Computed values

At the PBEsol+D3(BJ) level, Cl substituting for O in K2SO3 (space group P-3m1) (1 in 18) shows a net spin magnetization integrated over the cell of 1 Bohr magnetons and a largest atomic spin magnetic moment of 0.323 Bohr magnetons.

At the vdW-DF3-opt1 level, the (100) BaCoSi2 surface (space group Pmmn) (thickness t = 9.7 Å) (remark: doubtful: it includes the strain energy of another functional's geometry) shows a γ_surf of 1.28 J/m2.

At the PBEsol+SOC level, Ag at the Sr position (Ag_Sr) in Ba2SrTeO6 (space group R-3) (1-in-4 replacement) shows a net spin magnetization integrated over the cell of 0.982 Bohr magnetons, a largest atomic spin magnetic moment of 0.320 Bohr magnetons and a maximum magnitude of the site-projected orbital moment of 0.093 Bohr magnetons.

According to HSE, the (100) surface of BaCoAuP (space group P4/nmm) (3.8 Å film) (remark: doubtful: a missing or small moment may come from starting with too little spin, or none) has a net spin moment of 0.00 Bohr magnetons per atom.

According to LDA, a neutral Cd vacancy (site 3 of 3) in CdSe (space group R3m) (24-atom cell, Se-rich) (remark: doubtful: it includes the strain energy of another functional's geometry) has a defect formation enthalpy ΔH_f of 2.55 eV.

According to LDA, a sheet of MoReS3Se (space group P2/m) (2 layers) has a vacuum work function of 4.50 eV.

At the HSE level, neutral antisite Ag on the Sb sublattice (Ag_Sb) in Ba3AgSb2O9 (space group P-3m1) (simulation box of 45 atoms) (remark: doubtful: a missing or small moment may come from starting with too little spin, or none) shows an electronic DOS in a window of about ±0.4 eV centered on the Fermi energy of 0.119 states/eV per atom.

According to r²SCAN, MoAu4 (space group I4/m) has an average volume per atom of 17.1 Å³ per atom.

According to HSE, Se at the F position (Se_F) (site 1 of 3) in sodium hexafluoroscandate (Na3ScF6) (space group P2_1/c) (1-in-24 replacement) has a theoretical largest spacing between adjacent energy levels near the Fermi level of 3.501 eV, a theoretical E_gap (HOMO-LUMO) of 2.018 eV, a net spin magnetization integrated over the cell of 1 Bohr magnetons and a largest atomic spin magnetic moment of 0.641 Bohr magnetons.

At the HSE level, alpha-Sr3P2O8 (space group R-3m) shows a theoretical E_g of 7.45 eV.

According to GGA-PBEsol, a neutral missing Ti atom (Va_Ti) in TiVWSi6 (space group P2) (36-atom simulation cell, with respect to the elemental phases) has a defect formation enthalpy ΔH_f of 3.49 eV.

At the HSE level, Zr substituting for Ti in Ti3InN (space group Pm-3m) (4.17% Zr) shows a theoretical E_gap (HOMO-LUMO) of 0.000 eV.

At the GGA-PBEsol level, a neutral missing F atom (v_F) in potassium tetrafluoropalladate(II) (K2PdF4) (space group P4/mmm) (simulation box of 28 atoms) shows a net spin magnetization integrated over the cell of 1 Bohr magnetons and a largest atomic spin magnetic moment of 0.524 Bohr magnetons.

According to vdW-DF2, a neutral missing O atom (v_O) (site 2 of 3) in BaGaP2O8 (space group C2/m) (36-atom simulation cell, with respect to the elemental phases) (remark: doubtful: it includes the strain energy of another functional's geometry) has a defect formation enthalpy ΔH_f of 0.43 eV.

According to r²SCAN, Y3NiTe (space group P2_1/m) has an electronic DOS in a window of about ±0.4 eV centered on the Fermi energy of 0.850 states/eV per atom.

According to r²SCAN, fcc aluminum has a lattice parameter along the a axis of 3.994 angstrom. In experiments on Al (Fm-3m), a = 4.05 Å (fcc, 298 K, X-ray diffraction).

At the LDA level, the (100) CsAgCl2 surface (space group P4/nmm) (thickness t = 7.4 Å) shows a γ_surf of 0.32 J/m2.

According to rev-vdW-DF2, ordered Hf0.75Ti0.25P (space group P3m1) has an electronic DOS in a window of about ±0.2 eV centered on the Fermi energy of 0.298 states/eV per atom.

According to PET-OMAD-S (machine-learned potential), Zr substituting for Sr in Sr2Pd6Ge3 (space group P31m) (1 in 6) has a substitution energy E_sub of 0.45 eV.

At the HSE06+D3 level, a sheet of ordered MoS1.5Te0.5 (space group C2/m) (2L) shows a cleavage energy of 0.36 J/m2.

According to GGA-PBEsol, In substituting for Ge in La2Ni2GeAs (space group P-6m2) (1 in 4) has a substitution energy E_sub of 1.49 eV.

At the HSE level, a neutral Al-on-Ni antisite (site 1 of 3) in CoNi3Cu2Al6 (space group Amm2) (24-atom cell, from the pure elements) (remark: doubtful: it includes the strain energy of another functional's geometry) shows a defect formation enthalpy ΔH_f of 1.18 eV.

According to HSE, neutral antisite Ge on the Ru sublattice (Ge_Ru) in LaRu2GeP (space group I4mm) (simulation box of 25 atoms) has an electronic DOS in a window of about ±0.4 eV centered on the Fermi energy of 0.381 states/eV per atom.

At the HSE level, As at the N position (As_N) (next to 2 Nb and 3 Ta) in ordered Ta0.5Nb0.5N (space group P321) (1-in-18 replacement) shows an electronic DOS in a window of about ±0.4 eV centered on the Fermi energy of 0.110 states/eV per atom.

At the r²SCAN level, Pd5AuAs (space group P4/mmm) shows an average volume per atom of 16.0 Å³ per atom.

According to GGA-PBEsol, the (001) MgAgCl3 surface (space group P2_1/m) (thickness t = 17.7 Å) has a theoretical E_g of 2.42 eV.

At the r²SCAN level, CaIrIn4 (space group Pmma) shows an electronic DOS in a window of about ±0.4 eV centered on the Fermi energy of 0.249 states/eV per atom.

At the HSE level, Ge at the As position (Ge_As) in InGa3As2Sb2 (space group Cmm2) (12.5% Ge doping) shows a theoretical largest spacing between adjacent energy levels near the Fermi level of 0.254 eV and a theoretical E_gap (HOMO-LUMO) of 0.000 eV.

At the r²SCAN level, Sn at the Bi position (Sn_Bi) in Cs2Sr2AsBi (space group P4mm) (1-in-4 replacement) shows a lattice parameter along the a axis of 5.602 angstrom, a lattice parameter c of 8.795 angstrom, an average of the 5 shortest interatomic distances from the doping site of 3.471 angstrom and a volume change per atom of 0.148 %.

At the r²SCAN level, Ta3Mo2Fe (space group P4/mmm) shows a C13 of 146.8 GPa, a C33 of 396.1 GPa, a C44 of 63.09 GPa, a largest atomic spin magnetic moment of 1.793 Bohr magnetons, a VRH Poisson's ratio of 0.338 and a polycrystalline longitudinal elastic wave velocity v_l of 4.930 km s⁻¹.

According to TASK, Zr at the Fe position (Zr_Fe) (4-fold site) in ferroferric oxide (Fe3O4) (space group Fd-3m) (16.7% Zr doping) has an electronic DOS in a window of about ±0.4 eV centered on the Fermi energy of 0.495 states/eV per atom, a spin polarization near E_F of -100 %, a net spin magnetization integrated over the cell of 22 Bohr magnetons and a largest atomic spin magnetic moment of 3.994 Bohr magnetons.

At the HSE level, the (100) surface of Ag2Cu7 (space group C2/m) (10.4 Å film) shows an electronic DOS in a window of about ±0.2 eV centered on the Fermi energy of 0.244 states/eV per atom.